Calculated properties

4H-silicon carbide, Si on the C site adjacent to F in an interstitial position (Si_C–Fᵢ), quasi-cubic (k) C site, total magnetic moment 1 μB for q = +2 and 0 μB for q = +1, metastable configuration for q = +1
functional: HISS
remark: one charge is never the lowest (negative U); such values missed their lab check
vertical PL energy, conduction band electron captured by the defect at q = +2: 2.30 eV
vertical valence-band-to-defect transition energy, initial charge +2: 1.39 eV